Calculated properties

r2SCAN predicts that neutral O in an interstitial position (O_{i}) in Pd3Se8 (space group R-3, No. 148) (44-atom host supercell) has a density of states within about 0.4 eV of the Fermi level of 0.515 states/eV per atom. HSE06 predicts that a neutral H interstitial in AuAg14Zn (space group Amm2) (32-atom cell) has a density of states within about 0.4 eV of the Fermi level of 0.218 states/eV per atom. HSE06 gives a neutral Hf antisite on the Zr site (HfZr) (site 1 of 5) in HfZr5NbN7 (space group R3m, No. 160) (42-atom host supercell) a density of states within about 0.4 eV of the Fermi level of 0.278 states/eV per atom. HSE06 gives TiPt5P (space group P4/mmm, No. 123) a density of states within about 0.4 eV of the Fermi level of 0.417 states/eV per atom.